Computed values

Within GGA-PBEsol, the band of the O-H stretch of hydrogen-bonded OH bonded to Hf and Si (one mode per cell) at the reacting site before the step O-HfBr3* + H2S → O-HfBr2(SH)* + HBr (earlier: HfBr4 binds at O-H and loses Br as HBr) on SiO$_2$(101) (α-cristobalite, 4.9 single silanols/nm²) (computational cell 1.6 nm² in area) (remark: such values missed their lab check in r2SCAN+rVV10) is found to have a wave number (harmonic) of 3237 cm^-1.

A Ga atom (bonded to 4 O; 2.93 Å from the defect) at an O vacancy (charge +2; the missing O was bonded to 2 Ga and 1 Zn; nearest metals Zn at 2.2 Å, Ga at 2.4 Å, Ga at 2.9 Å, Zn at 3.3 Å and Ga at 3.3 Å) in amorphous ternary oxide containing gallium and zinc in a mole ratio of 5 to 1 was studied in HSE06 on r2SCAN geometries (remark: such values missed their lab check; a learned potential made the glass; includes a lasting rearrangement of the glass), where its quadrupole interaction constant C_Q of the ⁷¹Ga nucleus equals 26.5 MHz.

Within r2SCAN+rVV10, polar orthorhombic (Pca21) Hf0.5Zr0.5O2 with Ba on 3.12% of the cation sites and Ta on 6.25% of the cation sites (stress-free, one quasi-random Zr15Hf14Ta2BaO64 cell, single domain, axis 1 the long one and 3 along the polarization as counted from fluorite) (remark: not checked against measurements) is found to have a piezoelectric charge coefficient (d33) of -2.6 pm/V, a piezoelectric charge coefficient (d31) of -3.5 pm/V, a piezoelectric charge coefficient (d32) of -2.3 pm/V, a piezoelectric charge coefficient (d15) of -2.4 pm/V, a piezoelectric charge coefficient (d24) of 9.2 pm/V and a d33,f piezo coefficient of a clamped thin film (c-axis direction) of -4.48 pm/V.

Within GGA-PBEsol, (Sc, N)-codoped rock-salt MgO (2 Sc replacing Mg, 2 N replacing O, 16 formula units) (lowest arrangement found, stress-free, space group Fmmm, pseudocubic axes a ≤ b ≤ c) (remark: the same calculation in r2SCAN+rVV10 missed its lab check) is found to have a soft-mode frequency (E ∥ a) of 371 cm^-1, a frequency of the soft mode polarized along b of 332 cm^-1, a wavenumber of the soft transverse optical phonon polarised along c of 332 cm^-1, a fraction of the a-axis ionic permittivity due to the soft mode of 0.74, a soft-mode fraction of the ionic dielectric tensor component ε$_{ion}$,bb of 0.12 and a soft-mode share of the c-axis lattice permittivity of 0.12.

Within r²SCAN, an O atom (bonded to 1 In, 1 Ga and 1 Zn at 1.84 to 2.15 Å) in amorphous In-Ga-Zn oxide (In:Ga:Zn = 5:1:6) (defect-free, quenched sample 5) (remark: such values missed their lab check; a learned potential made the glass) is found to have a ¹⁷O quadrupole coupling constant (C_Q) of 3.37 MHz and a η (EFG) of 0.67.

Cl on the Sb site in zinc-blende aluminum antimonide (charge state 0, optimized geometry with off-center Cl, similar to an interstitial-vacancy complex) was studied in PBEsol (partly with r2SCAN force constants) + T-matrix and Boltzmann transport (remark: the same calculation in r2SCAN missed its lab check; rough, as a distortion around the defect is nearly unstable), where its number density of defects degrading the 300 K lattice thermal conductivity by 10% equals 2.5e+18 cm⁻³ and its number density of defects degrading the 300 K lattice thermal conductivity by 50% equals 3.5e+19 cm⁻³.

An O atom (bonded to 3 In; 3.39 Å from the defect) at an O vacancy with one H 3.2 Å away (charge -1; as H on metal; the missing O was bonded to 2 In, 1 Ga and 1 Zn; the metals nearest to the vacant site are Ga at 1.5 Å, In at 1.9 Å, In at 2.1 Å, Ga at 3.7 Å and In at 3.8 Å) in amorphous InGaZnO_x (In/Ga/Zn molar ratio 4/1/1) was studied in r²SCAN (remark: not checked against measurements; a learned potential made the glass; it may ionize in a larger cell; metals trap two of the electrons, and in HSE06 such forms are almost never as stable as charge +1; includes a lasting rearrangement of the glass; without the cell's charged background, about 0.2 eV higher per unit of positive charge; with the core hole its sign may differ), where its initial-state chemical shift of the O 1s binding energy from its mean in the defect-free film equals -0.30 eV and its change in the atom's initial-state O 1s binding energy on introducing the defect equals -0.13 eV.

The Li–S complex ($\mathrm{Li_{Ga}}$–$\mathrm{S_{O}}$) in β-gallium oxide [C2/m] (charge -1, spin 1/2, on the Ga site with 4 O at a mean 1.84 Å and the O site with 3 Ga at a mean 1.91 Å, about Cs symmetry, nucleus: S with 2 Ga at 2.30 Å and 1 Li at 2.37 Å, part of the defect and with the most spin) was studied in HSE (remark: this charge is never the stable one), where its ³³S quadrupolar coupling constant C$_Q$ equals -36.2 MHz, its quadrupole asymmetry parameter equals 0.15, its atomic spin population (Voronoi partitioning) equals 0.747 electrons, its integrated s spin density inside the atomic PAW sphere equals 0.015 electrons, its atomic p spin population ρ$_p$ (PAW sphere) equals 0.474 electrons and its integrated d spin density inside the atomic PAW sphere equals 0.001 electrons.

Within RPBE on rescaled r2SCAN geometries, decohesion at a (111) layer of manganese atoms substituting for iridium in cubic iridium [Fm$\bar{3}$m] (manganese sheet concentration 3.91/nm², equivalent to 1 in every 4 primitive planar cells, neutral supercell, split at an interlayer distance of 2.22 Å) (remark: not checked against measurements) is found to have a rigid ΔW$_{sep}$ per Mn atom (doped minus pure crystal) of 0.08 eV, a rigid-block cohesive strength estimated at the separation of maximum traction in r2SCAN of 35.9 GPa and a relative change in peak traction compared with the pure crystal, estimated at the r2SCAN peak opening of -3.8 %.

CH$_3$CH$_2$CH$_2$N(CH$_3$)CH$_3$* dissociating to CH$_3$CHCH$_2$N(CH$_3$)CH$_3$* + H* on Al/Cu-terminated θ-CuAl$_2$(101) was studied in RPBE//rev-vdW-DF2, where its energy barrier for the surface reaction from the adsorbed initial state equals 1.81 eV and its saddle-point energy with respect to the gaseous reactant equals 1.69 eV.

Sb_5/O-TiN(111) (full O layer on the next N sites) (best structure from the search, no reaction with the substrate) was studied in r2SCAN+rVV10 (remark: this method missed its lab check; an idealized termination), where its average adatom–adatom binding energy per atom of the cluster, isolated-adatom reference (positive = attractive) equals 1.81 eV, its single-atom removal energy, referenced to an isolated adatom on the surface equals 1.96 eV, its binding energy per atom relative to free atoms (positive = bound) equals 2.45 eV and its dissociation energy into adsorbed 3-atom and 2-atom clusters equals 2.21 eV.

crystalline GaAs (F-43m) containing 6.25 Sc_Ga impurities per hundred Ga sites (1.4×10²¹ cm⁻³) (periodically doped with neutral impurities, r2SCAN cell parameters from before doping, excluding SOC) was studied in HSE06 on r2SCAN geometries (remark: not checked against measurements), where its root-mean-square matrix element for electron scattering by dopants, multiplied by the cell volume, at wavevector transfer 1.11 Å⁻¹ and 0.41 eV from the band edge equals 74 eV Å³.

An In atom (bonded to 6 O; 2.72 Å from the defect) at interstitial H (charge -1; as a hydroxyl; nearest metals Zn at 2.3 Å, Zn at 2.4 Å, Zn at 2.7 Å, In at 2.7 Å and In at 3.0 Å) in amorphous ternary oxide containing indium and zinc in a mole ratio of 2 to 1 was studied in HSE06 on r2SCAN geometries (remark: such values missed their lab check, which had only other elements; a learned potential made the glass; it may ionize in a larger cell; metals trap two of the electrons, and in HSE06 such forms are almost never as stable as charge +1), where its quadrupole coupling constant C_Q of ¹¹⁵In equals 145 MHz.

amorphous indium titanium oxide (In:Ti = 5:1 in atomic ratio) with interstitial hydrogen (simulation cell of 155 atoms, sample ID 1, Fermi level at the conduction band bottom, energies vs. ½H$_2$) was studied in r²SCAN (remark: a learned potential made the glass; not checked against measurements; includes a lasting rearrangement of the glass), where its energy of formation at the most favourable site as a hydroxyl group with two neighbouring trapped electrons (charge -1) equals -0.30 eV.

Within binary-encounter-Bethe (BEB) theory on G0W0 levels//ωB97X-D3(BJ), gaseous BMe3(NMe3) (name: trimethyl(trimethylamine)boron) (remark: not checked against measurements) is found to have an electron-impact TICS at 10 eV of 0.0852 Å², an electron-impact TICS at 12 eV of 0.779 Å², an electron-impact TICS at 15 eV of 3.15 Å², an electron-impact TICS at 20 eV of 8.62 Å², an electron-impact TICS at 30 eV of 16.6 Å² and an electron-impact TICS at 50 eV of 22.9 Å².

Within rev-vdW-DF2, the reaction TaF* → Ta* + F* on Al-terminated Al3Ta(110) precovered with 9.3 C per nm² (1.4 nm² cell) (remark: this method missed its lab check on clean surfaces' barriers; the layer has a lower arrangement that the search missed; the barrier may be too high, as the path starts above the reactants' lowest state; the saddle has no imaginary mode on a rigid slab; the surface itself rearranges; counts from the reactant's rearranged layer; the top may be too high, as its layer is in a higher form than the reactant's; the search may have missed a lower arrangement of the layer; may include a further rebuilding of the surface; the barrier may be too low, as DFT didn't follow the whole path) is found to have a ΔE$_a$,app (covered − clean), with gas-phase reference states of -1.52 eV.